Computed values

Compound & Space group & System & Method & Remark & E$_{vac}$ − E$_{CBM}$ [eV] & measured \\
\hline
CsCNS & Pnma & (100)-oriented surface, film thickness 11.9 Å & DFT (PBE) & - & 1.3 & - \\
Ge2Si & C2/c & (001) surface, 9.7 Å film, hydrogen-capped & HSE06@PBE & - & 3.3 & - \\
TiBrCl & P4/nmm & (100)-oriented surface, film thickness 4.6 Å & DFT (PBEsol) & - & 3.4 & - \\
Pb5S3Se2 & Immm & (010) surface, 6.1 Å film & TPSS & - & 2.8 & - \\
Cs$_2$SnF$_6$ & P$\bar{3}$m1 & (11$\bar{2}$0)-oriented surface, film thickness 12.6 Å & DFT (PBEsol) & - & 2.7 & - \\
1T-HfS$_2$ & P$\bar{3}$m1 & freestanding sheet, layer count 2 & r2SCAN+D3(BJ) & - & 5.1 & - \\
GaAlPSb & P3m1 & (11-20) surface, 6.1 Å film & DFT (PBE) & - & 4.6 & - \\
SnBiSbTe$_4$ & R3m & freestanding sheet, layer count 2 & HSEsol & doubtful & 4.5 & - \\
SnGeO$_4$ & Cmmm & (100)-oriented surface, film thickness 9.7 Å & DFT (PBEsol) & - & 7.1 & - \\
Ga3AlP2As2 & Cm & (010) surface, 6.0 Å film & MS2 & - & 4.9 & - \\
Y$_3$C$_2$Br & P$\bar{3}$m1 & (11$\bar{2}$0)-oriented surface, film thickness 3.6 Å & DFT (PBE) & - & 1.1 & - \\
Sc$_2$InN$_3$ & P$\bar{3}$m1 & (10$\bar{1}$0)-oriented surface, film thickness 11.1 Å & HSE06+D3(BJ)-ATM & - & 3.2 & - \\
AlSc$_4$N$_5$ & I4/m & (100)-oriented surface, film thickness 6.9 Å & r2SCAN meta-GGA & - & 2.3 & - \\
As$_2$Sb$_2$SeTe$_5$ & Pm & freestanding sheet, 1L nanosheet & PBEsol+D3(BJ) & doubtful & 4.0 & - \\
TiO$_2$ & Pnma & (010)-oriented surface, film thickness 3.7 Å & HSE06 hybrid DFT & - & 3.7 & TiO2 (rutile, P42/mnm): electron affinity = 3.9 eV (approximate) \\
ZnInAlO$_4$ & R3m & (11$\bar{2}$0)-oriented surface, film thickness 4.9 Å & HSE06 hybrid DFT & - & 3.9 & - \\
SnSi$_5$ & I$\bar{4}$m2 & (100)-oriented surface, hydrogen-terminated film, 5.9 Å thick & DFT (PBEsol) & - & 3.6 & - \\
SnS2 & I-42d & (110) surface, 7.8 Å film & MS2 & - & 4.7 & SnS2 (P-3m1): electron affinity = 4.24 eV \\
MgZnO2 & Pmmn & (010) surface, 8.5 Å film & PBE+D3(BJ) & - & 2.9 & - \\
BeZn2S2Te & Imm2 & (010) surface, 5.9 Å film & PBE+D3(BJ) & - & 3.9 & - \\
PbGePBr & Pmn2$_1$ & freestanding sheet, 1L nanosheet & HSE06 hybrid DFT & - & 4.3 & - \\
InGaNAs & - & (11-20) film, about 8 Å thick (on the ordered crystal's own axes), with Sb for the outermost As & PBE+D3(BJ) & - & 4.4 & - \\
antifluorite K$_2$S & - & (111)-oriented surface, film thickness 16.6 Å & PBE+D3 & - & 1.0 & - \\
HfSnO$_4$ & Pnc2 & (010)-oriented surface, film thickness 9.8 Å & r2SCAN meta-GGA & - & 5.0 & - \\
GaBAl$_2$As$_2$Sb$_2$ & Cm & (010)-oriented surface, film thickness 10.0 Å & DFT-LDA & - & 4.5 & - \\
InGaSeTe & P3m1 & sheet, 2 layers & r2SCAN meta-GGA & doubtful & 4.6 & - \\
AlN & F$\bar{4}$3m & (110)-oriented surface, film thickness 4.6 Å & DFT (PBEsol) & - & 3.6 & AlN (wurtzite, P63mc): electron affinity = 1.9 eV (298 K) \\
InScN$_2$ & P3m1 & (11$\bar{2}$0)-oriented surface, film thickness 7.1 Å & DFT (PBE) & - & 3.2 & - \\
PtS$_2$ & P$\bar{3}$m1 & freestanding sheet, layer count 3 & DFT (PBEsol) & - & 4.9 & - \\
WMoSeTe$_3$ & P2$_1$/m & freestanding sheet, layer count 2 & rev-vdW-DF2 & - & 4.2 & - \\
Sn$_2$Ge$_4$Se$_3$Te$_3$ & Cm & (010)-oriented surface, film thickness 6.3 Å & HSE06@PBE & - & 4.0 & - \\
GaAl$_4$P$_5$ & I$\bar{4}$m2 & (100)-oriented surface, film thickness 3.9 Å & BLYP+D3 & - & 3.2 & - \\